## gas-phase DEA pathway from MoCl3(NH2) to the fragment anion NH2⁻ and its neutral counterpart MoCl3
ωB97M-V//ωB97X-D3(BJ) results
remark: not checked against measurements
thermochemical threshold energy at 0 K: 2.34 eV